## C-for-Si substitution in the near-interface region of SiO2 on polar-oriented 4H-SiC, 0.8 Å into the 4H-SiC from interface 1, the Si face, (0001), of 4H-SiC against SiO2, at a site bonded to 3 C + 1 O
HISS results
remark: one site in one model; not converged with the cell's size; the same calculation in HSE06 missed its lab check
U_eff = E(q+1) + E(q−1) − 2E(q) at q = -1: 0.07 eV

## single N-for-O substitution in a low-density model of amorphous InGaZnO4 at 5.24 g/cm³, O site originally coordinated by Zn (2.00 Å) and two In (2.04 and 2.05 Å)
HISS results
remark: a learned potential made the glass; not checked against measurements, and a related check on crystals missed; a single hole may be bound too weakly; one site in one model
effective electron correlation energy (U): -0.21 eV

## O vacancy near the amorphous ZrO2/amorphous Al2O3 interface, within a-ZrO2, 4.1 Å beyond interface 2, first shell of 3 Zr
HSE06 results
remark: one site in one model; not converged with the cell's size; a lower structure may be missing; this method missed its lab check
U_eff = E(q+1) + E(q−1) − 2E(q) at q = +1: -0.05 eV

## an interstitial O2 molecule in amorphous In-Ga oxide (In:Ga = 2:1), mean over sites beside voids
DD-PBE0 results
remark: a learned potential made the glass; not checked against measurements, and a related check on crystals missed
effective electron correlation energy (U): 0.42 eV

## interstitial-type H defect near the boundary of non-crystalline HfO2 on non-crystalline In3GaZn2O8, z = 3.0 Å into a-In3GaZn2O8 (z = 0 at interface 1), nearest bonded atoms 1 O at q = +1, 1 Ga and 1 In at q = -1
HISS results
remark: one site in one model; the same calculation in HSE06 missed its lab check
U_eff = E(q+1) + E(q−1) − 2E(q) at q = 0: -3.80 eV

## nitrogen substituting for oxygen in amorphous indium gallium zinc oxide (In:Ga:Zn = 2:2:1), O site whose first coordination shell was In, Zn, In and In at 2.12, 2.13, 2.19 and 2.25 Å, respectively
HISS results
remark: a learned potential made the glass; not checked against measurements, and a related check on crystals missed; a single hole may be bound too weakly; one site in one model
effective electron correlation energy (U): -0.34 eV

## O vacancy near the interface of orthorhombic Hf0.5Zr0.5O2(100) on amorphous SiO2, site 3.0 Å inside orthorhombic Hf0.5Zr0.5O2, counted from interface 2, coordinated to 2 Hf and 1 Zr
TASK results
remark: one site in one model; not converged with the cell's size; the same calculation in HSE06 missed its lab check
U_eff = E(q+1) + E(q−1) − 2E(q) at q = +1: 0.51 eV

## interstitial oxygen in amorphous gallium zinc oxide (Ga:Zn = 5:1), where at net charge 0 the defect is a peroxide dumbbell, its two O ends bound to Ga at 1.93/1.95 Å and 2.02/2.04 Å respectively
r2SCAN results
remark: a learned potential made the glass; not checked against measurements, and a related check on crystals missed; a single hole may be bound too weakly; one site in one model; includes a lasting rearrangement of the glass
effective electron correlation energy (U): -0.25 eV

## N-doped amorphous In-Ga-O (one N_O, In:Ga = 1:1), site mean
DD-PBE0 results
remark: a learned potential made the glass; not checked against measurements, and a related check on crystals missed; a single hole may be bound too weakly
effective electron correlation energy (U): -0.18 eV

## interstitial-type O defect near the boundary of non-crystalline SiO2 on non-crystalline InGaZnO4, 0.4 Å into the amorphous InGaZnO4 from interface 2, bonded to 1 O + 1 Si at charge +1, bonded to 1 Si + 1 Zn at charge -2
r2SCAN results
remark: one site in one model; the defect moves or rebonds away from this site; the same calculation in HSE06 missed its lab check
U_eff = E(q+1) + E(q−1) − 2E(q) at q = 0: 0.98 eV

## H_i near the interfaces of HfO2 with a SiO2 interlayer on Si(001), 0.2 Å into the Si from interface 1, the upper (001) face of Si against SiO2, bonded to 2 Si at charge +1, bonded to 1 Si at charge -1
TASK results
remark: one site in one model; the same calculation in HSE06 missed its lab check
U_eff = E(q+1) + E(q−1) − 2E(q) at q = 0: 0.00 eV

## interstitial O2 in amorphous Ga-Zn-O (Ga:Zn = 1:2), site next to a void, relaxing at q = 0 to triplet O2 with no O–metal bonds
DD-PBE0 results
remark: a learned potential made the glass; not checked against measurements, and a related check on crystals missed; one site in one model; includes a lasting rearrangement of the glass
effective electron correlation energy (U): -0.29 eV

## N on O's site in amorphous Ga2O3, at an O site originally bonded to Ga at 1.79 Å, Ga at 1.86 Å, Ga at 1.98 Å
r2SCAN results
remark: a learned potential made the glass; not checked against measurements, and a related check on crystals missed; a single hole may be bound too weakly; one site in one model
effective electron correlation energy (U): 1.13 eV

## nitrogen substituting for oxygen in amorphous indium gallium zinc oxide (In:Ga:Zn = 5:1:6), on O site, pre-defect bond distances to Ga/Zn/In = 1.82/1.85/2.06 Å
r2SCAN results
remark: a learned potential made the glass; not checked against measurements, and a related check on crystals missed; a single hole may be bound too weakly; one site in one model
effective electron correlation energy (U): 0.15 eV

## interstitial H near the interface of pseudomorphic Al0.25Ga0.75N on GaN(0001), 0.1 Å into the Al0.25Ga0.75N from interface 2, the N face, (000-1), of GaN against Al0.25Ga0.75N, bonded to 1 Ga + 1 N at charge +1, bonded to 1 Al + 2 Ga at charge -1
HISS results
remark: one site in one model; the same calculation in HSE06 missed its lab check
U_eff = E(q+1) + E(q−1) − 2E(q) at q = 0: -1.94 eV

## nitrogen substituting for oxygen in amorphous indium gallium zinc oxide (In:Ga:Zn = 5:1:3), site mean
HSE06 (relaxed in HSE06) results
remark: a learned potential made the glass; not checked against measurements, and a related check on crystals missed
effective electron correlation energy (U): 0.00 eV